[SevenNet-l3i5 (machine-learned potential)] Rb2TiF5 in #123: bulk modulus = 19 GPa
[PBEsol] TaRhCo2 in #123: bulk modulus = 279 GPa
[MACE-MPA-0 (machine-learned potential)] Y2PdSi in #11: bulk modulus = 76 GPa
[r2SCAN] Rb2LaLuTe4 in #10: bulk modulus = 28 GPa
[PET-OMat-S (machine-learned potential)] Cd2SnGeP2Bi2 in C2: bulk modulus = 41 GPa
[PET-OMAD-S (machine-learned potential)] Cd2Pb2SbPAs2 in #1: bulk modulus = 42 GPa
[MACE-MPA-0 (machine-learned potential)] Nb7Sn in #139: bulk modulus = 178 GPa
[PBEsol] Ba5As2OSe in P4/mmm: bulk modulus = 40 GPa
[EAM (force field)] ordered Zr0.5Ti0.5Ag4 in #12: bulk modulus = 94 GPa
[CHGNet 0.3.0 (machine-learned potential)] Y2CrAlO6 in #123 (remark: not the ground state): bulk modulus = 211 GPa
[PET-OMat-S (machine-learned potential)] Cs2NiF5 in P4/mmm: bulk modulus = 23 GPa
[PET-OMAD-S (machine-learned potential)] In3P2Sb in #157: bulk modulus = 54 GPa
[PBEsol] AuCu3-type UIn3: bulk modulus = 79 GPa
[PBEsol] LiMgPdPb in F-43m: bulk modulus = 69 GPa
[MACE-MPA-0 (machine-learned potential)] 3R-YCuO2: bulk modulus = 119 GPa
[PET-OMat-S (machine-learned potential)] MgMnRu4Ga2 in Immm: bulk modulus = 178 GPa
[HSE12s] MgAg2ZrSe4 in #82, with the lattice vectors of MgAg2TiSe4: bulk modulus = 59 GPa
[PET-OMat-S (machine-learned potential)] In2AlNAs2 in #44: bulk modulus = 73 GPa
[PET-MAD-S 1.6 (machine-learned potential)] GaAl3BP5 in #160: bulk modulus = 89 GPa
[PBEsol] TiBi in P213: bulk modulus = 98 GPa
[PET-MAD-S 1.6 (machine-learned potential)] Mg5Ag6Al in Immm: bulk modulus = 71 GPa
[SevenNet-0 (machine-learned potential)] Ti3Pt3GeSi2 in #44: bulk modulus = 153 GPa
[HSE06] Ba2RuCdN in #123, with the lattice vectors of Ba2RuZnN: bulk modulus = 66 GPa
[MEAM (force field)] FeCoNi4 in #47: bulk modulus = 188 GPa